{"formula": "barium hydrosulfide", "sg": "No. 62", "xc": "DFT-r2SCAN", "m*_DOS (electrons) [m0]": 1.7, "conduction band effective density of states Nc at 300 K [cm⁻³]": 5.4e+19, "energy offset of the second conduction band from the first [eV]": 0.39, "hole eff. mass [m0]": 3.3, "valence band DOS mass [m0]": 4.8, "valence band effective density of states Nv at 300 K [cm⁻³]": 2.7e+20}